Calculated properties

Ca4N2ClI (space group P-6m2) | MACE-MPA-0+D3(BJ) (machine-learned potential) (remark: without LO-TO splitting) | highest phonon wavenumber at q = 0 (without LO–TO splitting): 425 cm-1
ordered Cs1.5Rb0.5LiP (space group Pm, No. 6), -3% strain applied along the [100] axis | DFT (r2SCAN) (remark: without LO-TO splitting) | highest phonon wavenumber at q = 0 (without LO–TO splitting): 513 cm-1